DFT results

At the r2SCAN+U level, Rb<sub>2</sub>Co<sub>2</sub>O<sub>5</sub> (R32) shows a net magnetic moment of 0.00 μB/atom.
At the r²SCAN level, sodium fluoroborate (NaBF<sub>4</sub>) (I4<sub>1</sub>/a) shows a net magnetic moment of 0.00 μB/atom.
According to r²SCAN, K<sub>2</sub>Pd<sub>3</sub>Se<sub>4</sub> (Fmmm) has a net magnetic moment of 0.00 μB/atom.
At the r2SCAN+rVV10 level, tetragonal Cs₂PdI₂Cl₄ (I4/mmm) shows a net magnetic moment of 0.00 μB/atom.
According to r²SCAN, MgCd<sub>2</sub>TeS<sub>2</sub> (I-4m2) has a net magnetic moment of 0.00 μB/atom.
According to r²SCAN, LaNiAl<sub>2</sub> (Pmma) has a net magnetic moment of 0.00 μB/atom.
According to r2SCAN+rVV10, CsCrH2F2 (R3m) (remark: the magnetic order is undecided) has a net magnetic moment of 0.17 μB/atom.
According to r²SCAN, NaPdIn (Cmcm) has a net magnetic moment of 0.00 μB/atom.